DFT results

Task: estimate the HSE result for Zr2Au3AgK4S8 (C2, #5) (remark: doubtful: it includes the strain energy of another functional's geometry).
Answer: E_mix (ref. K2Ag2ZrS4 and K2Au2ZrS4, both C222) -0.023 meV per atom